Simulation summary

compound  space group  case  functional  remark  result  lab value
RbGeTe2  #140  on the lattice of RbSnTe2  optB86b-vdW  -  density of states N(E) averaged over approximately EF ± 0.2 eV 0.448 states/eV per atom  -
Zr2GeC MAX phase  #194  +1.5% biaxial strain in the (0001) plane  r2SCAN meta-GGA  -  density of states N(E) averaged over approximately EF ± 0.2 eV 0.382 states/eV per atom; E_strain 6.198 meV/atom; ⟨σ∥⟩ (tension positive) 3.944 GPa  -
ZrSi3S8  #12  -  HSE06+D3(BJ)  -  calculated electronic band gap 1.02 eV  -
CuLu3GeS7  #173  -  DFT (PBEsol)  -  volume per atom 18.9 Å3/atom  -
UOS  P4/nmm  -  r2SCAN meta-GGA  -  maximum atom-resolved spin moment 2.007 μB  ordered moment = 1.9 μB (for U, 4.2 K)
NbNi2  P63/mmc  -3% biaxial strain in the (0001) plane, other dimensions held  r2SCAN meta-GGA  -  average distance from each atom to its closest neighbor 2.438 Å; smallest first-neighbour distance of nickel 2.289 Å; longest Ni bond length in the first coordination shell 2.358 Å  -
Ir2SrSi2  #139  -  HSEsol  -  calculated electronic band gap 0.00 eV  -
CoNiF5  C2/c  -  PBE+U  -  magnetization M 0.29 μ_B/atom  -
COTe  #160  -1% uniaxial strain along [11-20]  HSE06+D3  doubtful: the differences between the cells may be largely numerical noise or rounding  lowest optical phonon frequency at Γ (imaginary shown as negative) 68.31 1/cm  -
C9H6AuClN3PS3  #2  -  r2SCAN+D4  -  hole effective mass (harmonic mean over directions) 2.040 m₀  -
Sn5Au6  #15  +1.5% biaxial strain in the (001) plane  r2SCAN+SOC  -  density of states N(E) averaged over approximately EF ± 0.4 eV 0.376 states/eV per atom  -
ordered ZnS0.25Se0.75  #38  -1.5% uniaxial strain along [010]  PET-OMat-S (machine-learned potential)  -  E_strain 1.237 meV/atom; uniaxial stress (tension positive) -1.186 GPa  -
Pd2Yb  #227  -  HSE06 hybrid DFT  -  volume per atom 18.4 Å3/atom  -
Sc6S2OSe6  #44  -3.6% biaxial strain in the (001) plane, other dimensions held  DFT (PBEsol)  -  E_strain 11.18 meV/atom; ⟨σ∥⟩ (tension positive) -1.824 GPa  -
Ga2PtPdLa2N2  #11  -  SCAN+rVV10  doubtful: it includes the strain energy of another functional's geometry  formation energy -1.19 eV per atom  -
YAuSn2S4  P2/m  -  r2SCAN meta-GGA  -  calculated electronic band gap 0.00 eV  -
Ga2La4O  #139  -  HSE06 hybrid DFT  -  calculated electronic band gap 0.00 eV  -
C18H10F3NO6S4  #2  -  rVV10  without LO-TO splitting  ω_max(Γ) 3128 1/cm  -
SnLi2Br6  #162  -  r2SCAN+D3(BJ)  -  lowest optical phonon frequency at Γ (imaginary shown as negative) 60.84 1/cm  -
NbS2  #187  -  rev-vdW-DF2  -  volume per atom 20.7 Å3/atom  -
In2AuIrLi4  #187  -  PET-MAD-S 1.6 (machine-learned potential)  -  G_Hill 13.56 GPa; polycrystalline Young's modulus (Hill) 37.67 GPa; single-crystal elastic constant C11 115.7 GPa; single-crystal elastic constant C12 96.79 GPa; single-crystal elastic constant C13 16.54 GPa; single-crystal elastic constant C33 71.43 GPa  -
Ni2PtMn  #123  -  HSE06 hybrid DFT  -  calculated electronic band gap 0.00 eV  -
Ag2BaC2O6  #147  on the lattice of PbAg2C2O6  r2SCAN+rVV10  doubtful  hole effective mass (harmonic mean over directions) 2.694 m₀  -
Sn3Ni4Y2Mg  #115  -  DFT (PBEsol)  -  calculated electronic band gap 0.00 eV  -
ordered TiAuAl0.5In0.5  #115  -  PET-OMat-S (machine-learned potential)  -  G_Hill 46.99 GPa; polycrystalline Young's modulus (Hill) 122.8 GPa; single-crystal elastic constant C11 174.4 GPa; single-crystal elastic constant C12 60.09 GPa; single-crystal elastic constant C13 83.03 GPa; single-crystal elastic constant C33 153.3 GPa  -
RhMo3  #223  +1.5% biaxial strain in the (110) plane  BEEF-vdW  -  volume per atom 15.8 Å3/atom  -
ZnMnF4  #2  -  PET-OMat-S (machine-learned potential)  not the ground state  volume per atom 12.8 Å3/atom  -
ordered Ag2Sn0.5Si0.5STe2  #8  +2.4% uniaxial strain along [010]  HSE06 hybrid DFT  -  calculated minimum direct band gap 1.112 eV; E_strain 1.839 meV/atom; uniaxial stress (tension positive) 0.691 GPa  -
InHf3  #194  -  LAK  -  density of states N(E) averaged over approximately EF ± 0.2 eV 0.619 states/eV per atom  -
Ag2HgGeSe4  Pmn21  +2% biaxial strain in the (001) plane  HSE06 hybrid DFT  -  calculated minimum direct band gap 0.558 eV  -
InWCa2O6  #225  at 8 GPa  r2SCAN meta-GGA  doubtful: the average over energy may be far from the value at the Fermi level itself, and can even change the other way  density of states N(E) averaged over approximately EF ± 0.2 eV 0.712 states/eV per atom  -
AlRuCrHf  #216  +2.4% biaxial strain in the (111) plane  DFT (PBEsol)  -  volume per atom 15.6 Å3/atom  -